Q: What does HSE give for interstitial H near the interface of amorphous Al2O3 on amorphous InGaZn4O7 (4.5 Å into the amorphous Al2O3 from interface 1, bonded to 1 O at charge +1, bonded to 2 Al at charge -1) (remark: one site in one model; a metastable level; this method missed its lab check)?
A: The Et − Ev (0/-1), a-InGaZn4O7 is 1.84 eV, the EC − Et (0/-1, a-InGaZn4O7) is 0.63 eV, the Et − Ev (0/-1), a-Al2O3 is 1.95 eV and the EC − Et (0/-1, a-Al2O3) is 3.49 eV.

Task: estimate the HISS result for V_O + 2 H near the a-HfO2/a-InGaZn4O7 interface (0.9 Å from interface 2 on the amorphous InGaZn4O7 side) (remark: one site in one model; a metastable level in HSE06; the glass itself may hold the carrier; a nearby site is lower; a lower state of another sort isn't counted; the same calculation in HSE06 missed its lab check).
Answer: Et − Ev (+1/0), a-InGaZn4O7 2.89 eV